Formula; Symmetry; Case; Method; Remark; Result
monoclinic HfO2; P21/c; Si on Hf's site next to Y on Hf's site; HSE06; "some electrons of Si_Hf–Y_Hf(-3) may be the host's own; some electrons of Si_Hf(-2) may be the host's own"; binding energy (positive if they attract) (Fermi level at the conduction band's bottom) -0.15 eV
β-Ga2O3; C2/m; Si on Ga's site next to Zn on Ga's site; HSE06; -; "binding energy (positive if they attract) (Si_Ga(+1) + Zn_Ga(0) → Si_Ga–Zn_Ga(+1)) 0.29 eV; binding energy (positive if they attract) (Si_Ga(+1) + Zn_Ga(-1) → Si_Ga–Zn_Ga(0)) 0.55 eV"
theta-aluminum(III) oxide; -; Al monovacancy next to substitutional Si on the Al site; PBE0; v_Al(-3) may not be converged; binding energy (positive if they attract) (Si_Al(+1) + v_Al(-3) → Si_Al–v_Al(-2)) 1.48 eV
bromellite (beryllium monoxide); -; O monovacancy next to an O monovacancy; r2SCAN; -; "binding energy (positive if they attract) (v_O(+1) + v_O(+1) → v_O–v_O(+2)) 0.03 eV; binding energy (positive if they attract) (v_O(0) + v_O(+1) → v_O–v_O(+1)) 0.26 eV; binding energy (positive if they attract) (v_O(0) + v_O(0) → v_O–v_O(0)) 0.17 eV; binding energy (positive if they attract) (v_O(-1) + v_O(0) → v_O–v_O(-1)) 0.93 eV; binding energy (positive if they attract) (v_O(-2) + v_O(0) → v_O–v_O(-2)) 1.31 eV"
β-trisilicon tetranitride; -; O in an interstitial position next to substitutional B on the Si site; r2SCAN; "B_Si–O_i(+1) can rearrange into a lower defect; B_Si–O_i can rearrange into a lower defect"; binding energy (positive if they attract) (B_Si(0) + O_i(+1) → B_Si–O_i(+1)) 1.46 eV
alpha-quartz germanium(IV) oxide; -; substitutional Si on the Ge site next to substitutional P on the Ge site; r2SCAN; -; binding energy (positive if they attract) (P_Ge(+1) + Si_Ge(0) → P_Ge–Si_Ge(+1)) -0.04 eV
4H-carborundum; P6₃mc; substitutional B on the Si site next to substitutional As on the Si site; r2SCAN; -; binding energy (positive if they attract) (As_Si(+1) + B_Si(-1) → As_Si–B_Si(0)) 0.57 eV
wurtzite GaN; P63mc; interstitial H next to interstitial N; HSE06; -; "binding energy (positive if they attract) (Fermi level at the valence band's top) -0.48 eV; binding energy (positive if they attract) (Fermi level at mid-gap) 1.40 eV; binding energy (positive if they attract) (Fermi level at the conduction band's bottom) 1.94 eV; binding energy (positive if they attract) (between neutral defects) 3.27 eV"
zinc-blende CdTe; F-43m; P on Te's site next to P on Te's site; HSE06; the host may rearrange around P_Te(+1); binding energy (positive if they attract) (Fermi level at the valence band's top) 0.97 eV
diamond (carbon); -; substitutional S impurity next to a substitutional N impurity; HSE06; N_C–S_C(-1) has rearranged away from the named sites; binding energy (positive if they attract) (N_C(-1) + S_C(0) → N_C–S_C(-1)) 3.15 eV
bixbyite diindium trioxide; -; substitutional Si on the In site next to substitutional C on the O site; r2SCAN; C_O–Si_In(+3) has rearranged away from the named sites; binding energy (positive if they attract) (C_O(+2) + Si_In(+1) → C_O–Si_In(+3)) 1.10 eV
baddeleyite (zirconium(IV) oxide); -; substitutional C on the O site next to substitutional Al on the Zr site; r2SCAN; the host may rearrange around C_O(+4); binding energy (positive if they attract) (Al_Zr(-1) + C_O(+4) → Al_Zr–C_O(+3)) 2.92 eV
zirconium(IV) silicate; I4₁/amd; H in an interstitial position next to an O monovacancy; PBE0; -; "binding energy (positive if they attract) (v_O(+2) + H_i(+1) → v_O–H_i(+3)) -0.13 eV; binding energy (positive if they attract) (v_O(0) + H_i(-1) → v_O–H_i(-1)) 0.64 eV; binding energy (positive if they attract) (v_O(-1) + H_i(-1) → v_O–H_i(-2)) 0.96 eV; binding energy (positive if they attract) (v_O(-2) + H_i(-1) → v_O–H_i(-3)) 0.76 eV"
rutile tin(IV) oxide; -; substitutional Zn on the Sn site next to substitutional In on the Sn site; HSE06; the host may rearrange around In_Sn–Zn_Sn(0); binding energy (positive if they attract) (between neutral defects) 1.35 eV
cubic yttrium sesquioxide; -; substitutional Hf on the Y site next to substitutional Hf on the Y site; HSE06; -; "binding energy (positive if they attract) (Hf_Y(+1) + Hf_Y(+1) → Hf_Y–Hf_Y(+2)) -0.31 eV; binding energy (positive if they attract) (Hf_Y(0) + Hf_Y(+1) → Hf_Y–Hf_Y(+1)) -0.03 eV; binding energy (positive if they attract) (Hf_Y(0) + Hf_Y(0) → Hf_Y–Hf_Y(0)) 0.14 eV; binding energy (positive if they attract) (Hf_Y(-1) + Hf_Y(0) → Hf_Y–Hf_Y(-1)) 0.26 eV"
bixbyite scandium sesquioxide; -; O monovacancy next to substitutional Si on the Sc site; HSE06; -; "binding energy (positive if they attract) (Si_Sc(+1) + v_O(+2) → Si_Sc–v_O(+3)) 0.67 eV; binding energy (positive if they attract) (Si_Sc(+1) + v_O(+1) → Si_Sc–v_O(+2)) 0.40 eV; binding energy (positive if they attract) (Si_Sc(+1) + v_O(0) → Si_Sc–v_O(+1)) 0.51 eV; binding energy (positive if they attract) (Si_Sc(-1) + v_O(0) → Si_Sc–v_O(-1)) 1.16 eV; binding energy (positive if they attract) (Si_Sc(-1) + v_O(-1) + e⁻ → Si_Sc–v_O(-3)) 1.87 eV"